First-principles data

When SrMgH4 [Cmc21] is calculated with r²SCAN, the elastic constant C11 is 98.5 GPa, the elastic constant C12 is 18.7 GPa, the elastic constant C13 is 39.3 GPa, the elastic constant C22 is 63.8 GPa, the elastic constant C23 is 19.4 GPa and the elastic constant C33 is 60.8 GPa.
We ran r²SCAN on C15 LaOs2 [Fd-3m] (remark: elastically unstable) and found that its elastic constant C11 is 179 GPa, its elastic constant C12 is 200 GPa and its elastic constant C44 is 7.9 GPa.